According to MACE-MPA-0 (machine-learned potential), BeHgZn2S4 (11-20) in R3m (9.4 Å film) has a surface energy per unit area of 0.2 J m⁻². According to OFR2, a Pd_Si center in Co3Si in P63/mmc (1 in 6) has a spin polarisation in the vicinity of the Fermi level of -61.40 % and a largest atomic spin magnetic moment of 1.394 μB. According to PBEsol, a Vac_Y⁰ center in Y2IrNiAl in Imm2 (30-atom cell, from the pure elements) has a defect formation enthalpy ΔH_f of 3.1 eV. At the N12-SX level, BaMg3 (110) in Fm-3m (22.0 Å film) shows a N(E) within ~0.2 eV of E_F of 0.490 states/eV per atom. At the r²SCAN level, Ga4NP2As (010) in Cm (5.6 Å film) shows a CBM depth below vacuum of 4.6 eV. At the r²SCAN level, LaYPo2 in P4/mmm shows a theoretical band gap E_g of 0.0 eV. At the r²SCAN level, a Vac_Am⁰ center in fluorite-type AmO2 (24-atom cell) shows a cell spin magnetic moment of 31 μB and a largest atomic spin magnetic moment of 5.014 μB. According to optPBE-vdW, a Li_Mg center (next to 1 Ca and 11 Mg) in CaMg8 in I4/mmm (1 in 24) has a N(E) within ~0.4 eV of E_F of 0.497 states/eV per atom.